| compound | space group | case | theory | remark | core-level Zr 3d binding-energy shift (relative to the perfect crystal) [eV] |
|---|---|---|---|---|---|
| monoclinic zirconium dioxide | #14 | antimony-for-zirconium substitution, charge +1, atom: Zr with 7 O at 2.04 to 2.26 Å, 3.9 Å from the defect | PBEsol ΔSCF on r²SCAN geometries | such values missed their lab check, which had only other elements | 0.31 |